HSE06 gives Be on Ga's site next to interstitial H in beta-Ga2O3 (C2/m) a (+/0) defect level above the top of the valence band of 0.56 eV and a (+/0) defect level below the bottom of the conduction band of 3.63 eV.
HSE06 gives potassium on the barium site in BaZrN₂ (P4/nmm) a (0/-) defect level above the top of the valence band of 0.01 eV and a (0/-) defect level below the bottom of the conduction band of 2.06 eV.
r²SCAN with HSE06 band edges gives a vacant sulfur site in Y₃CuGeS₇ (P6₃) (on the 6c site with fractional coordinates (0.1, 0.58, 0.26)) (remark: further charges may be stable) a (2+/0) defect level above the top of the valence band of 0.78 eV and a (2+/0) defect level below the bottom of the conduction band of 2.08 eV.
DD-RSH-CAM gives O vacancy in C16H17N3O4 (P-1) (site 2i at 0.39 0.95 0.74) a (+/0) defect level above the top of the valence band of 0.70 eV and a (+/0) defect level below the bottom of the conduction band of 3.20 eV.